First-principles data

Calculations on Pt12Mg3Y (No. 123) with DFT-r2SCAN yield a density of electronic states at εF of 0.90 per eV per atom.

Calculations on Ru5NiY6 (No. 71) with DFT-r2SCAN yield a density of electronic states at εF of 0.53 per eV per atom.

Calculations on Ag5As (No. 65) with DFT-r2SCAN yield a density of electronic states at εF of 0.27 per eV per atom.

Calculations on Bi2In6Ca (No. 12) with r2SCAN+rVV10 yield a density of electronic states at εF of 0.37 per eV per atom.

With DFT-r2SCAN, we obtain for FeY2B10 (No. 55) a density of electronic states at εF of 0.13 per eV per atom.

With DFT-r2SCAN, we obtain for Rh3TiSc2 (No. 123) a density of electronic states at εF of 0.66 per eV per atom.

With r2SCAN+rVV10, we obtain for BaLaMnSe3 (Cmcm) a density of electronic states at εF of 0.41 per eV per atom.

With DFT-r2SCAN, we obtain for SnIn11Ba (No. 12) a density of electronic states at εF of 0.49 per eV per atom.

With DFT-r2SCAN, we obtain for Ni12Pr2P7 (No. 174) a density of electronic states at εF of 0.44 per eV per atom.

With DFT-r2SCAN, we obtain for In5Y (No. 65) a density of electronic states at εF of 0.47 per eV per atom.

With DFT-r2SCAN, we obtain for Zn15Ni2La2 (No. 166) a density of electronic states at εF of 0.42 per eV per atom.

With DFT-r2SCAN, we obtain for Ga2CoTi (No. 63) a density of electronic states at εF of 0.48 per eV per atom.

Calculations on MnY2SrN4 (No. 63) with DFT-r2SCAN yield a density of electronic states at εF of 0.11 per eV per atom.

With DFT-r2SCAN, we obtain for AgPd2Mg3Y3 (No. 189) a density of electronic states at εF of 0.80 per eV per atom.

With DFT-r2SCAN, we obtain for Co3Ni (P-6m2) a density of electronic states at εF of 0.73 per eV per atom.

With r2SCAN+U, we obtain for Ti2Ba2O5 (No. 47) a density of electronic states at εF of 0.14 per eV per atom.

With DFT-r2SCAN, we obtain for FeZr2Sc (No. 44) a density of electronic states at εF of 0.68 per eV per atom.

Calculations on AuPdCa2P2 (No. 187) with DFT-r2SCAN yield a density of electronic states at εF of 0.17 per eV per atom.

Calculations on CoLa (No. 166) with r2SCAN+rVV10 yield a density of electronic states at εF of 0.73 per eV per atom.

Calculations on Bi3SbAs4 (No. 221) with r2SCAN+rVV10 yield a density of electronic states at εF of 0.12 per eV per atom.

Calculations on PdTi3C (No. 140) with DFT-r2SCAN yield a density of electronic states at εF of 0.42 per eV per atom.

With r2SCAN+U, we obtain for ScFe2Ba3O8 (No. 13) a density of electronic states at εF of 0.34 per eV per atom.

Calculations on AuPt4Sr2Si3 (No. 115) with DFT-r2SCAN yield a density of electronic states at εF of 0.45 per eV per atom.

With DFT-r2SCAN, we obtain for NbSc6O12 (No. 148) a density of electronic states at εF of 0.43 per eV per atom.